{"compound": "antiperovskite Sc3TlC", "system": "r2SCAN structure", "method": "PBEsol + Boltzmann transport with a constant relaxation time", "remark": "the same calculation in r2SCAN missed its lab check on Hall coefficients for a constant mean free path; its Fermi surface is small, so slight doping could change this greatly", "initial slope dρ_H/dB of the ordinary Hall resistivity at 295 K (negative if electron-like) [×10⁻¹⁰ m³/C]": -187}
{"compound": "Ti-substituted Pca2₁ HfO2, 18.8% of cation sites", "system": "stress-free, one quasi-random Hf26Ti6O64 cell, uniform polarization reversal with oxygen crossing the cation planes, through Pbcm", "method": "DFT-LDA", "remark": "the same calculation in r2SCAN+rVV10 missed its lab check; real films switch at far lower fields", "forward intrinsic coercive field (maximum-slope estimate from the switching path) [MV/cm]": 15.7, "intrinsic Ec from the steepest slope of the path (backward) [MV/cm]": 15.4}
{"compound": "gas-phase reaction Ni(allyl) → Ni + allyl", "method": "r2SCAN-D4//ωB97X-D3(BJ)", "remark": "not checked against measurements; an electronic state is unsure", "BDE(0 K) [eV]": 2.06}
{"compound": "a-HfO2 (6.7 OH/nm²)", "system": "reaction O-H* + Hf(MeCp)2Me(OMe) → O-Hf(MeCp)2(OMe)* + CH4 (Hf(MeCp)2Me(OMe) = methoxo(methyl)bis(methylcyclopentadienyl)hafnium) at a full inhibitor layer of (dimethylamino)trimethylsilane (bound by SiMe3(NMe2) + H* → SiC3H9* + C2H7N; 2.5 per nm²), 1.19 nm² cell, gas at 10 Pa", "method": "transition-state theory on r2SCAN+rVV10", "remark": "not checked against measurements; a spectator ligand has slipped on or left its metal; a surface atom is drawn up, over an unknown barrier; one patch of a glass that a learned potential made; with estimated vibrations", "log10 of the site-normalized net reaction rate in s⁻¹ at 150 °C, with competing channels neglected": -27.3, "log10 of the site-normalized net reaction rate in s⁻¹ at 250 °C, with competing channels neglected": -23.0, "log10 of the site-normalized net reaction rate in s⁻¹ at 350 °C, with competing channels neglected": -20.1}
{"compound": "bare Ru(0001) surface", "system": "reaction iPrOH → OiPr* + H* (by O-H scission; iPrOH = isopropanol), 1.01 nm² cell", "method": "RPBE//r2SCAN+rVV10", "remark": "not checked against measurements", "reaction energy to the adsorbed products, relative to the separated reactants [eV]": -0.47}
{"compound": "an N dangling bond (backed by two Si) near the interface of Si3N4 on Si(001)", "system": "3.1 Å into the amorphous Si3N4 from interface 1, total charge 0, reaction: N• + H2 → N-H + H", "method": "HISS", "remark": "one path at one site in one model; not checked against measurements", "apparent activation energy relative to the separated neutral dangling bond and gas-phase H2 [eV]": 0.61, "reaction energy at infinite separation of reactants and products [eV]": -0.35}
{"compound": "AlI⁺ formation from gas-phase AlFI (e⁻ + AlFI → AlI⁺ + F + 2e⁻)", "method": "PBE0-D3(BJ)//ωB97X-D3(BJ)", "remark": "not checked against measurements", "minimum energy thermochemically required for the reaction at 0 K [eV]": 13.30}
{"compound": "a-Al2O3 (7.2 OH/nm²)", "system": "O atom (in CH2O; bonded to C, and to Al of the surface) of reacted HCHO (turned into CH3O2 (with OH from the slab, on Al)), coverage 0.90 per nm²", "method": "HSE06 ΔSCF on r2SCAN+rVV10 geometries", "remark": "one small patch, and a learned potential made the glass; the surface is metastable, as it has a lower form; other products may be lower", "O 1s binding energy (referenced to the vacuum level of the adsorbate-free surface, calibrated to one measured line) [eV]": 536.32, "EB(O 1s) − EB(substrate O 1s) [eV]": 0.33}
{"compound": "F-terminated wurtzite ZnO(10-10) with 11.9 F/nm²", "system": "ligand transfer F* + B(CH3)3 → CH3* + BF(CH3)2, which hands CH3 to a top Zn atom (originally bonded to 4 F and 1 O), 1.34 nm² cell", "method": "r2SCAN+rVV10", "remark": "the surface is metastable, as it has a lower form", "zero-point correction to the activation barrier from the adsorbed state [eV]": -0.03, "change in zero-point energy from the separated reactants to the transition state [eV]": -0.02, "ZPE correction to E_ads before reaction [eV]": 0.01, "ΔZPE of reaction (separated reactants → separated products) [eV]": -0.03}
{"compound": "step Al(CH3CH(CH2)CH3)Cl2* → AlCl2* + CH3CH(CH2)CH3* on the Al/Ir-terminated IrAl(110) surface", "method": "r2SCAN+rVV10//rev-vdW-DF2", "remark": "this method puts whole depositions too far uphill", "reaction energy relative to isolated adsorbed species, without coadsorbate interactions [eV]": -0.27}
{"compound": "AlN(10-10) with one NH2 adsorbed at each top-layer Al site and one H at each top-layer N site", "system": "Al atom (in C2H7AlN; bonded to N and C, and to 2 N of the surface) of the adsorbed product of the step N-AlEt2* + NH3 → N-AlEt(NH2)* + C2H6 (earlier: AlEt3 monomer binds at N-H and loses Et as C2H6), coverage 1.08 per nm²", "method": "HSE06 ΔSCF on r2SCAN+rVV10 geometries", "remark": "its lab check passed, but had no case like this; its calibration, in a metal, may not carry over; the product may have lower forms", "Al 2p3/2 binding energy (referenced to the vacuum level of the adsorbate-free surface, calibrated to one measured line) [eV]": 77.18}
{"compound": "gaseous W(NtBu)", "system": "name: (tert-butylimido)tungsten", "method": "ωB97X-D3(BJ)", "zero-point vibrational energy (ZPVE) [eV]": 3.461}
{"compound": "BH2OC(CH3)(CHC(CH3)(O)) on Ir(111)", "method": "detailed balance with unit sticking on optB88-vdW//rev-vdW-DF2", "remark": "the same calculation in rev-vdW-DF2 missed its lab check on binding energies; some starts fell apart, so it may be short-lived", "log10(kd/s⁻¹) for desorption at 200 °C": -1.9, "log10(kd/s⁻¹) for desorption at 300 °C": 1.7, "log10(kd/s⁻¹) for desorption at 400 °C": 4.2}
{"compound": "α-cristobalite SiO2(101) with 4.9 single Si-OH groups per nm²", "system": "etch step (*CH2)2(*O)SiF + HF(g) + HF(g) → (*CH2)(*O)SiF2 + *CH3 + HF(g) (HF breaking the Si-C back bond, with a second HF as the proton's relay; CH2 in place of two of the site's O neighbours), 1.63 nm² cell", "method": "transition-state theory on rev-vdW-DF2//r2SCAN+rVV10", "remark": "r2SCAN+rVV10 missed its lab check on barriers", "lg(k/s⁻¹) at 25 °C, reactant already adsorbed": -27.7, "lg(k/s⁻¹) at 250 °C, reactant already adsorbed": -10.6, "lg(k/s⁻¹) at 600 °C, reactant already adsorbed": -1.5}
{"compound": "the reaction CH3NH2* → CH2NH2* + H* on Al-terminated Al3Ti(110)", "method": "rev-vdW-DF2", "remark": "not checked against measurements", "reaction energy relative to isolated adsorbed species, without coadsorbate interactions [eV]": 0.38}
{"compound": "CH3CH2CH/Mo3Si(110) (Si-terminated)", "method": "optB88-vdW//rev-vdW-DF2", "remark": "the same calculation in rev-vdW-DF2 missed its lab check", "formation energy referenced to gas-phase CH4 and H2 [eV]": 1.98}